Calculations on Si$_2$GeSb$_4$ [#11] with DFT-r2SCAN yield a mean distance from the Sb site to its 3 nearest neighbours of 2.683 Å. With rev-vdW-DF2, we obtain for B2NSb [C2/m] a mean distance from the Sb site to its 3 nearest neighbours of 2.386 Å. Calculations on TiSiSb2O [Cm] with DFT-PBEsol yield a mean distance from the Sb site to its 3 nearest neighbours of 2.712 Å. Calculations on MnVSb2Br2 [Pm] with DFT-PBEsol yield a mean distance from the Sb site to its 3 nearest neighbours of 2.620 Å.